Simulation summary

* rutile TiO2 with 2 Al for Ti and 2 interstitial H in 8 formula units, lowest arrangement found, stress-free, space group P1: r2SCAN+rVV10 (remark: not checked against measurements) proportion of the valence band edge derived from oxygen states 0.97, Ti-projected weight of the conduction band edge 0.92, O-projected weight of the conduction band edge 0.07
* Ruddlesden-Popper phase Sr2TiO4, coherently strained (001) film, biaxial ε∥ = -0.5%, I4/mmm symmetry: r2SCAN+rVV10 (remark: not checked against measurements) proportion of the valence band edge derived from oxygen states 0.97, Ti-projected weight of the conduction band edge 0.95
* Sn-substituted rutile TiO2 (6 Sn_Ti per 8-f.u. cell), one special quasirandom structure, stress-free, monoclinic Cm: r2SCAN+rVV10 (remark: not checked against measurements) proportion of the valence band edge derived from oxygen states 1, Ti-projected weight of the conduction band edge 0.53, Sn-projected weight of the conduction band edge 0.24, O-projected weight of the conduction band edge 0.23
* anatase cell of 12 TiO2 units in which neodymium replaces 2 of the titanium atoms and 1 oxygen atom is missing, minimum-energy configuration among those examined, symmetry P1, at zero applied stress: r2SCAN+rVV10 (remark: not checked against measurements; the anatase cell is partly reconstructed; 4f levels left out) proportion of the valence band edge derived from oxygen states 0.94, proportion of the valence band edge derived from titanium states 0.05, Ti-projected weight of the conduction band edge 0.94, O-projected weight of the conduction band edge 0.05
* a (111) superlattice of perovskite SrTiO3 and SrHfO3, 1 and 1 cation planes in turn, stress-free, space group P21/c: r2SCAN+rVV10 (remark: not checked against measurements) proportion of the valence band edge derived from oxygen states 0.96, Ti-projected weight of the conduction band edge 0.75, Hf-projected weight of the conduction band edge 0.16, O-projected weight of the conduction band edge 0.05
* anatase-type TiO2 with Ge occupying 5 of the Ti sites in 8 formula units, stress-free P2 structure, one SQS configuration: r2SCAN+rVV10 (remark: not checked against measurements) proportion of the valence band edge derived from oxygen states 0.97, Ti-projected weight of the conduction band edge 0.77, O-projected weight of the conduction band edge 0.12, Ge-projected weight of the conduction band edge 0.11